| Compound | Space group | Case | Theory | Remark | Result |
|---|---|---|---|---|---|
| SrZnTe2 | Pmn21 | no spin | r2SCAN meta-GGA | - | calculated band gap 1.36 eV |
| monoclinic Y2CoTi2N5 | Cm | - | r2SCAN meta-GGA | the magnetic order is undecided | largest atomic moment 2.01 μB; magnetisation 0.11 T; size of the spin polarisation at Fermi level 30 %; lead of parallel spins over the best other order 0.0 meV per magnetic atom |
| tetragonal VCr2Cu | P4/mmm | - | r2SCAN meta-GGA | - | net magnetic moment 0.94 μB per atom |
| hexagonal Sc3Zr3NiSb2 | P-62m | - | DFT (PBEsol) | - | volume 21.0 Å³ per atom |
| LuMnAsTe | P4/nmm | - | r²SCAN+rVV10 | - | net magnetic moment 0.00 μB per atom |
| AgAlO2 | I-42d | - | r2SCAN meta-GGA | - | net magnetic moment 0.00 μB per atom |
| triclinic NiCO3·5H2O | P-1 | - | r²SCAN+rVV10 | - | formation energy -1.14 eV per atom |
| monoclinic CoMnBO5 | P21/c | - | r²SCAN+U | - | formation energy -1.86 eV per atom |
| tetragonal Ba2Co3O6(O2) | I-42m | (101)-oriented surface | r2SCAN meta-GGA | may be polar | surface energy 0.59 J/m² |
| monoclinic Cu3SnO5 | C2/c | - | r²SCAN+U | - | calculated least direct gap 1.56 eV |
| trigonal Sc3NbFe6Al2 | P3m1 | - | r2SCAN meta-GGA | - | volume 14.8 Å³ per atom |
| cubic Fr2RbSb | F-43m | - | r²SCAN+rVV10 | - | shear modulus 6 GPa; Young's modulus 16 GPa |
| tetragonal Ir2MoO6 (110) | P42/mnm | - | r2SCAN meta-GGA | - | work function 5.35 eV |
| RbSrSi2NH6F22 | P1 | start: r²SCAN | GW (G0W0 from r²SCAN) | - | calculated band gap 10.96 eV |
| triclinic Ge5C2F2 | P-1 | - | r²SCAN+rVV10 | - | formation energy -0.67 eV per atom |
| monoclinic CaLaScHfO6 | P21 | - | r2SCAN meta-GGA | - | density 6.33 g/cm³; energy above competing phases 5 meV/atom; cohesive energy 7.08 eV/atom |
| monoclinic Ga2Sn2O3 | C2/m | - | r²SCAN+rVV10 | - | formation energy -1.47 eV per atom |
| trigonal Ti5Te6 | P-3m1 | - | r²SCAN+rVV10 | - | volume 23.8 Å³ per atom |
| orthorhombic Be4AlO4N | Imm2 | - | r2SCAN meta-GGA | - | formation energy -2.60 eV per atom |
| trigonal Hf3TaFe8 | P3m1 | double counting: fixed, kelvin: 600 | r²SCAN+DMFT at 600 K with a fixed double counting | - | magnetic ions' share of the states at the poorer edge of the gap by DMFT, taken as 0 if there is no gap or a wide band sets it 0.00 % |
| orthorhombic LiCoMnO4 | Imma | - | r²SCAN+U | - | calculated band gap 2.08 eV |
| monoclinic HfTa2Sn3 | C2/m | - | r2SCAN meta-GGA | - | calculated band gap 0.00 eV |
| tetragonal KTaMoO6 (110) | P4bm | - | r²SCAN+rVV10 | - | surface energy 1.00 J/m² |
| triclinic CaNiMoO6 | P-1 | - | r²SCAN+U | - | net magnetic moment 0.00 μB per atom |
| HeBa3C6 | R-3m | - | r2SCAN meta-GGA | - | calculated band gap 0.00 eV |
| triclinic ordered Sn0.8Si0.2 | P-1 | - | r2SCAN meta-GGA | - | formation energy 0.06 eV per atom |
| rhombohedral LaYH4 | R-3m | - | r2SCAN meta-GGA | - | net magnetic moment 0.00 μB per atom |
| tetragonal Cr2MnGe | P4/mmm | - | r2SCAN meta-GGA | - | density 6.65 g/cm³; energy above competing phases 54 meV/atom; cohesive energy 3.55 eV/atom; states at Fermi level 0.67 per eV per atom |
| tetragonal Co8Sn | I4/mmm | - | DFT (PBEsol) | - | formation energy 0.03 eV per atom |
| Zn2BeO3 | Cc | - | r2SCAN meta-GGA | - | density 5.28 g/cm³; energy above competing phases 49 meV/atom; cohesive energy 4.58 eV/atom |
| tetragonal CdFe2Te4 | I-4 | - | r²SCAN+rVV10 | - | density 5.65 g/cm³; energy above competing phases 110 meV/atom; cohesive energy 3.14 eV/atom |
| hexagonal rubidium ferrite | P6322 | - | r²SCAN+U | - | formation energy -1.70 eV per atom |